DFT results

Calculations on the etch step ClF(g) → Cl (on the site's own Si) + F (on the site's own Si), with the surface's Si-Si (the named bond) and Si-F parted, and Si-F formed (the first reaction of ClF near the Si-Si back bond of (*Si)3SiF) on Si(111), with one F on each top Si atom (1.15 nm² cell) with r2SCAN+rVV10 yield a zero-point correction to the activation barrier (from the adsorbed state) of -0.05 eV, a zero-point correction to the transition-state energy (relative to the separated reactants) of -0.02 eV, a zero-point correction to the adsorption energy before reaction of 0.03 eV and a zero-point correction to the reaction energy (from the separated reactants to the product) of 0.06 eV. With optB88-vdW//rev-vdW-DF2, we obtain for the reaction MoCp(CO)2(NO)* + O* → Mo(cyclo[CCHCHCHCH])(CO)2(NO)* + OH* on Mo(321) precovered with 10.8 O per nm² (A = 1.67 nm²) (remark: the same calculation in rev-vdW-DF2 missed its lab check on clean surfaces' barriers; the clean surface's cell may differ in width) an energy of the transition state less that on the clean surface, both relative to the gas of 4.40 eV. Calculations on an O atom (bonded to 1 In, 2 Ga and 1 Zn at 1.85 to 2.33 Å) in amorphous InGaZnO_x (In/Ga/Zn molar ratio 2/3/1) (defect-free quenched configuration #4) with LAK on r2SCAN geometries (remark: such values missed their lab check; a learned potential made the glass) yield a quadrupole coupling C_Q of ¹⁷O of 2.43 MHz. With HSE06 on r2SCAN geometries, we obtain for an O atom (bonded to 3 Ga; 3.39 Å from the defect) at an O vacancy holding one H (charge -1; as H on metal; the missing O was bonded to 2 Ga and 1 Zn; nearest metals Ga at 1.6 Å, Ga at 1.6 Å, Zn at 2.3 Å, Ga at 2.9 Å and Ga at 3.1 Å) in amorphous Ga-Zn-O with Ga:Zn = 5:1 (remark: such values missed their lab check; a learned potential made the glass; metals trap two of the electrons) a quadrupole coupling C_Q of ¹⁷O of 4.51 MHz.